{"formula": "CsMg4PAs2", "sg": "P4/mmm, #123", "case": "+2% equibiaxial strain in (100), other strain components zero", "xc": "DFT (PBEsol)", "lowest optical phonon at the zone centre (negative if imaginary) [cm⁻¹]": 32.71}
{"formula": "MgCd3Hg2S6", "sg": "P3m1, #156", "xc": "HSE06 hybrid DFT", "lowest optical phonon at the zone centre (negative if imaginary) [cm⁻¹]": 23.59}
{"formula": "BaPd2Sn", "sg": "R-3m, #166", "xc": "r2SCAN meta-GGA", "lowest optical phonon at the zone centre (negative if imaginary) [cm⁻¹]": 54.23}
{"formula": "Mg6HgS6Se", "sg": "R3m, #160", "xc": "DFT (PBEsol)", "lowest optical phonon at the zone centre (negative if imaginary) [cm⁻¹]": 22.31}
{"formula": "zinc blende ZnSe", "sg": "F-43m, #216", "case": "+3.38% [110]/[001] shear strain", "xc": "DFT (PBEsol)", "lowest optical phonon at the zone centre (negative if imaginary) [cm⁻¹]": 206.5, "mean lattice thermal conductivity at 300 K [W/(m K)]": 18.96, "mean lattice thermal conductivity at 300 K with a single isotope of each element [W/(m K)]": 19.94, "observed": "unstrained ZnSe (F-43m): thermal conductivity 18 W/(m K) (300 K, CVD material)"}
{"formula": "SbRuF6", "sg": "R-3", "xc": "DFT (PBEsol)", "lowest optical phonon at the zone centre (negative if imaginary) [cm⁻¹]": 102.0}
{"formula": "NbNi3Al4", "sg": "Pm, #6", "xc": "r2SCAN meta-GGA", "lowest optical phonon at the zone centre (negative if imaginary) [cm⁻¹]": 62.18}
{"formula": "CdHg2Zn2Te5", "sg": "I-4m2, #119", "xc": "r2SCAN meta-GGA", "lowest optical phonon at the zone centre (negative if imaginary) [cm⁻¹]": 20.66}